* LaRhPdP2 (P4/nmm): r²SCAN electrons per atom (filled shells, Pd 4d) 9.2, band centre from the Fermi level (filled shells, Pd 4d) -3.29 eV, electrons per atom (filled shells, P 3p) 3.6, band centre from the Fermi level (filled shells, P 3p) -4.08 eV
* Cs4RhO5 (I4): r²SCAN elastic constant (C16) 5.4 GPa
* C14H17F2NO4 (P-1): r2SCAN+rVV10 electrons per atom (filled shells, N 2p) 3.3, band centre from the valence band top (filled shells, N 2p) -5.97 eV, electrons per atom (filled shells, F 2p) 5.3, band centre from the valence band top (filled shells, F 2p) -5.68 eV
* Sc3Pd4Cu (R-3m): r²SCAN energy of formation -0.76 eV/atom
* TlZnBe3F9 (P-6c2): r2SCAN shifted to the HSE06 gap onset of direct absorption at 1 per μm 6.53 eV, computed onset above band gap 0.08 eV, onset of direct absorption at 10 per μm 6.63 eV, direct absorption at 589 nm 0.00 per μm, efficiency of an ideal solar cell 0.5 μm thick by direct absorption 0.0 %
* MnPdO4 (P21/c): r2SCAN+U distance to the next valence band of its spin 0.01 eV
* MgS (P63mc): r²SCAN computed band gap 4.14 eV
* BaLa2S4 (I-42d): r2SCAN+rVV10 bulk over shear modulus 1.90, longitudinal sound speed 4.71 km/s, transverse sound speed 2.62 km/s, mean sound speed 2.92 km/s, Debye temperature 296 K, minimum lattice thermal conductivity 0.64 W/(m K)
* HfZrGa2 (I41md): r²SCAN mean interband ε2 from 800 to 2500 nm 29
* MnPF (P-1): r²SCAN bulk over shear modulus 2.60, longitudinal sound speed 4.96 km/s, transverse sound speed 2.50 km/s, mean sound speed 2.81 km/s, Debye temperature 332 K, minimum lattice thermal conductivity 0.88 W/(m K)
* SrTa2V2O11 (Cm): r²SCAN mean electron mass 1.40 m_e
* Y3RhPt2Sn3 (P-62m): r²SCAN energy of formation -1.14 eV/atom